When an In atom (bonded to 6 O; 2.68 Å from the defect) at interstitial H (charge -1; as a hydroxyl; nearest metals In at 2.5 Å, In at 2.7 Å, In at 2.8 Å, In at 2.9 Å and In at 2.9 Å) in amorphous In2O3 is calculated with HSE06 on r2SCAN geometries (remark: such values missed their lab check, which had only other elements; a learned potential made the glass; it may ionize in a larger cell; metals trap two of the electrons, and in HSE06 such forms are almost never as stable as charge +1; includes a lasting rearrangement of the glass), the ¹¹⁵In quadrupolar coupling constant C_Q is 365 MHz.

We ran optB88-vdW//rev-vdW-DF2 on the Langmuir–Hinshelwood reaction of Ta(CH3)3(NH2)Cl2* with H* yielding Ta(CH3)2(NH2)Cl2* and CH4* on N-terminated epsilon-TaN(10-11) (remark: this method puts whole depositions too far uphill; a bond is so stretched that an adsorbate may be little more than its pieces; a pose with a barely broken bond is lower) and found that its ΔrE for separately adsorbed species is -1.21 eV.